First-principles data

With HSE06 on r²SCAN geometries, we obtain for an O atom (bonded to 1 Ga and 2 Zn at 1.89 to 1.95 Å) in amorphous GaZnO_x (Ga/Zn = 5/1) (undefected host, quenched structure no. 3) (remark: such values missed their lab check; a learned potential made the glass) a NQCC C_Q for ¹⁷O of 3.45 MHz.